Simulation summary

1. Nb2Mn3Pd [P63/mmc]: GGA-PBEsol (remark: without LO-TO splitting) highest Γ-point phonon frequency 313 cm⁻¹
2. InAu$_2$Sb [P4/mmm]: SevenNet-l3i5 (machine-learned potential) (remark: without LO-TO splitting) highest Γ-point phonon frequency 118 cm⁻¹
3. CaAu$_4$Bi$_2$ [R-3m]: PET-MAD-S 1.6 (machine-learned potential) (remark: without LO-TO splitting) highest Γ-point phonon frequency 181 cm⁻¹
4. Li$_2$TeI$_6$ [R-3]: PET-MAD-S 1.6+D3(BJ) (machine-learned potential) (remark: without LO-TO splitting) highest Γ-point phonon frequency 243 cm⁻¹
5. HfV2Te4 [C2/m]: PET-OMat-S (machine-learned potential) (remark: not the ground state; without LO-TO splitting) highest Γ-point phonon frequency 197 cm⁻¹
6. RuFeP4 [P2/m]: MACE-MPA-0 (machine-learned potential) (remark: without LO-TO splitting) highest Γ-point phonon frequency 424 cm⁻¹
7. CdHgSSe [R3m]: PET-OMat-S (machine-learned potential) (remark: without LO-TO splitting) highest Γ-point phonon frequency 256 cm⁻¹
8. UPt [Cmcm], +1.2% biaxial strain in the (001) plane: GGA-PBEsol (remark: doubtful: a label or description may not fit the structure that was computed; without LO-TO splitting) highest Γ-point phonon frequency 154 cm⁻¹